First-principles data

Formula & Case & Functional & Remark & Result \\
\hline
Si(100)-(2×1), with one H on each dimer atom & reaction Ru(PhEt)(Et-chd) → Ru(PhEt)* + Et-chd (Ru(PhEt)(Et-chd) = (1-ethyl-1,4-cyclohexadiene)(ethylbenzene)ruthenium), 1.18 nm² cell & HSE06-D3(BJ)//r²SCAN+rVV10 & r2SCAN+rVV10 missed its lab check on barriers; a lower path may exist; from a constrained structure, not a true saddle & barrier height measured from the adsorbed state 0.47 eV; apparent activation energy relative to the separated reactants -0.32 eV \\
amorphous SiO₂ film surface with an areal OH density of 4.1/nm² & reaction Hacac → acac* + H* (by O-H scission, opening one of the surface's Si-O bonds; Hacac = acetylacetone (enol)), slab cell with a surface area of 1.45 nm² & rev-vdW-DF2//r²SCAN+rVV10 & r2SCAN+rVV10 missed its lab check on barriers; one patch of a glass that a learned potential made; the slab has a lower form & barrier height measured from the adsorbed state 1.42 eV; apparent activation energy relative to the separated reactants 0.36 eV \\
a-HfO₂ with an areal fluorine density of 6.7×10¹⁴ cm⁻² & ligand transfer F* + Hhfac → hfac* + HF, which hands hfac to a top Hf atom (originally bonded to 5 F and 1 O), A = 1.19 nm² per surface cell & HSE06-D3(BJ)//r²SCAN+rVV10 & r2SCAN+rVV10 missed its lab check on barriers; a higher saddle may lie on the way; a lower path may exist; one patch of a glass that a learned potential made; the barrier may be largely the molecule's release from another site; the surface is metastable, as it has a lower form & barrier height measured from the adsorbed state 1.08 eV; ETS relative to the separated reactants -0.18 eV; reverse activation barrier relative to the adsorbed products 0.08 eV; Ea,overall (largest rise from any state to a later one, incl. desorption) 1.08 eV \\
otherwise clean Si(001)-2×1, with its top two layers of Ge & reaction H* + H* → H2(g) (recombinative desorption) at the two atoms of one dimer (Ge-H and Ge-H), 2.36 nm² cell & RPBE//r²SCAN+rVV10 & r2SCAN+rVV10 missed its lab check on barriers; a higher saddle may lie on the way; other bonds change too; the surface rearranged as it relaxed & E_act 1.76 eV; Ea,rev (from adsorbed products) 1.06 eV \\
β-phase Si₃N₄(0001) with surface group densities of 6.0 nm⁻² (NH₂) and 6.0 nm⁻² (NH) & reaction N-MoCl4* + N2H4 → N-MoCl3(NHNH2)* + HCl (co-reactant's ligand exchange; following N-H* + MoCl5 → N-MoCl4* + HCl; the grafted Mo is bonded to one N of the surface; one surface proton has also moved), lateral cell area of 1.50 nm² & HSE06-D3(BJ)//r²SCAN+rVV10 & r2SCAN+rVV10 missed its lab check on barriers; a lower path may exist; the saddle may be that of another motion & ΔE‡ (from the adsorbed state) 1.19 eV; TS energy vs. separated reactants 0.27 eV; backward barrier from an intermediate 0.71 eV; Ea,overall incl. desorption (largest energy increase from any state to a later one) 1.58 eV \\
amorphous TiO2 with 4.1 OH per nm² & reaction C5H7O2* + H2O → Hacac + OH* at a full inhibitor layer of acetylacetone (enol) (bound by Hacac + OH* → C5H7O2* + H2O; 2.0 per nm²), 1.46 nm² cell & optB88-vdW//r²SCAN+rVV10 & r2SCAN+rVV10 missed its lab check on layers' densities and losses; one patch of a glass that a learned potential made & barrier height measured from the adsorbed state 0.69 eV; apparent activation energy relative to the separated reactants -0.02 eV; ΔE, separated reactants → adsorbed products -0.09 eV; reaction energy including product desorption, relative to the separated reactants 0.88 eV; byproduct desorption energy, E_des 0.97 eV \\
amorphous Al₂O₃ film surface with an areal OH density of 7.2/nm² & reaction O-H* + SiMe2(nBu)(NMe2) → O-SiMe2(nBu)* + HNMe2 (SiMe2(nBu)(NMe2) = butyl(dimethylamino)dimethylsilane), slab cell with a surface area of 2.22 nm² & r²SCAN+rVV10 & this method missed its lab check on barriers; a lower path may exist; one patch of a glass that a learned potential made; the slab has a lower form & barrier height measured from the adsorbed state 0.99 eV; apparent activation energy relative to the separated reactants -0.43 eV \\
Si₄₀O₇₀ model of amorphous SiOₓ with x = 1.75 & reaction Si-Si + HF → Si-F + H-Si of one molecule with one Si-Si bond, for the bond with the lowest-energy transition state found & r²SCAN on r²SCAN+rVV10 geometries & barely checked against measurements; the glass is a bond-switching model; probably about 0.2 eV too low, to judge by coupled cluster on molecules; a higher saddle may lie on the way & ΔE‡ relative to the molecule's lowest minimum beside the bond 1.51 eV \\